Computed values

* monoclinic HfO2 in P21/c, Mg on Hf's site next to W on Hf's site, charge +1, spin 1/2, about C1 symmetry, nucleus: O with 1 Mg at 2.16 Å and 2 Hf at 2.17 to 2.24 Å, with the most spin: DD-PBE0 on HSE06 geometries (remark: this charge is never the stable one) isotropic ¹⁷O hyperfine constant A<sub>iso</sub> -42.9 MHz, anisotropic ¹⁷O hyperfine coupling constant b (A∥ = a + 2b) -127 MHz, ¹⁷O nuclear quadrupole coupling e²Qq/h -15.0 MHz, net spin within the atom's Voronoi cell 0.868 electrons